Ag₁₆Ca₆N in #229, (100) slab, terminated by a half layer of Ag, with Ca₂Ag₄ beneath and, on the other side, terminated by a half layer of Ag, with Ca₄Ag₄N beneath / r2SCAN / average surface energy 0.86 J/m2 / mean direction-averaged surface stress (tensile positive) 0.8 N/m
CaPt₅ in #191, (0001) slab, terminated by 3 Pt, with CaPt₂ beneath and, on the other side, CaPt₂-terminated, with 3 Pt beneath / r2SCAN / average surface energy 1.87 J/m2 / mean direction-averaged surface stress (tensile positive) 2.0 N/m